{"formula": "trigonal Ta2N", "sg": "P-3m1", "case": "freestanding nanowire (growth direction [0001], diameter 1.02 nm), wire stoichiometry Ta20N10, 30 atoms in the 1D unit cell", "xc": "r2SCAN", "remark": "magnetic here, unlike the bulk, perhaps spuriously", "mean change in bond length on relaxing from the ideal cut [%]": -2.1, "largest distance between nuclei across the wire [Å]": 9.5}